Computed values

- amorphous InGaZnO4 of low density (5.24 g/cm³), O atom (bonded to 2 Ga and 1 Zn; 3.71 Å from the defect) at an O vacancy holding one H (charge +1; as H on metal; the missing O was bonded to 1 In, 2 Ga and 1 Zn; nearest metals Ga at 2.0 Å, Ga at 2.0 Å, Zn at 2.1 Å, In at 2.4 Å and Zn at 3.7 Å): HSE06 on r2SCAN geometries (remark: such values missed their lab check; a learned potential made the glass; the structure isn't a minimum in HSE06) ¹⁷O quadrupole coupling constant (C_Q) 4.20 MHz